At the r2SCAN level, Co₂PdNi₂ (R-3m, No. 166) (under 5 GPa) shows a D(E) averaged from about 0.2 eV below to about 0.2 eV above E_F of 1.065 states/eV per atom, a spin polarization near the Fermi level of -73.87 % and a maximum local spin moment of 1.987 μB.
According to rev-vdW-DF2, V2SSeTe2 (P3m1) has a D(E) averaged from about 0.2 eV below to about 0.2 eV above E_F of 0.745 states/eV per atom, a spin polarization near the Fermi level of -30.81 % and a maximum local spin moment of 0.825 μB.
According to PBEsol, TiNiGe2 (Pmn21) has a D(E) averaged from about 0.2 eV below to about 0.2 eV above E_F of 0.418 states/eV per atom.
At the LAK level, CoNiSnSi (P4mm, No. 99) (remark: doubtful) shows a D(E) averaged from about 0.2 eV below to about 0.2 eV above E_F of 0.505 states/eV per atom.
According to PBEsol, MgZn₂PSb (P4mm, No. 99) has a D(E) averaged from about 0.2 eV below to about 0.2 eV above E_F of 0.295 states/eV per atom.
According to AM05, BaPbP (P-6m2, No. 187) has a D(E) averaged from about 0.2 eV below to about 0.2 eV above E_F of 0.390 states/eV per atom and an average Fermi velocity of 5.915 10⁵ m/s.
According to PBE, Cu₂TiPd (P4/mmm, No. 123) has a D(E) averaged from about 0.2 eV below to about 0.2 eV above E_F of 1.353 states/eV per atom, an average Fermi velocity of 1.946 10⁵ m/s, a spin polarization near the Fermi level of 32.70 % and a maximum local spin moment of 0.792 μB.
According to r2SCAN, CuZr (Pm-3m, No. 221) (-2% biaxial strain parallel to (111)) (remark: doubtful: the average over energy may be far from the value at the Fermi level itself, and can even change the other way) has a D(E) averaged from about 0.2 eV below to about 0.2 eV above E_F of 1.343 states/eV per atom.
At the PBEsol level, Mn2V2GeSi (P4mm) (remark: not the ground state) shows a D(E) averaged from about 0.2 eV below to about 0.2 eV above E_F of 0.693 states/eV per atom, a spin polarization near the Fermi level of -45.35 % and a maximum local spin moment of 1.715 μB.
At the PBE level, Ga₃PSb₂ (P3m1, No. 156) shows a D(E) averaged from about 0.2 eV below to about 0.2 eV above E_F of 0.051 states/eV per atom.
According to PBE+D3(BJ), Zn₂AsBr (R-3m, No. 166) has a D(E) averaged from about 0.2 eV below to about 0.2 eV above E_F of 0.190 states/eV per atom and an average Fermi velocity of 7.229 10⁵ m/s.
According to LAK, RuTaTe₄ (P2/m, No. 10) has a D(E) averaged from about 0.2 eV below to about 0.2 eV above E_F of 0.404 states/eV per atom.
According to rSCAN, Zr3Ti3Hg2 (R32) (+2% biaxial strain in the (10-10) plane) has a D(E) averaged from about 0.2 eV below to about 0.2 eV above E_F of 0.711 states/eV per atom.
At the r2SCAN level, 3R-NbS₂ shows a D(E) averaged from about 0.2 eV below to about 0.2 eV above E_F of 0.847 states/eV per atom and an average Fermi velocity of 2.451 10⁵ m/s.
According to PBEsol, Nb₂V₂CN₃ (Imm2, No. 44) (uniaxially strained by +1.5% along [001]) has a D(E) averaged from about 0.2 eV below to about 0.2 eV above E_F of 0.499 states/eV per atom, a strain energy per atom of 2.969 meV/atom and a uniaxial stress σ (positive in tension) of 6.770 GPa.
At the revPBE level, CoSe (P63/mmc) shows a D(E) averaged from about 0.2 eV below to about 0.2 eV above E_F of 1.022 states/eV per atom and an average Fermi velocity of 3.185 10⁵ m/s.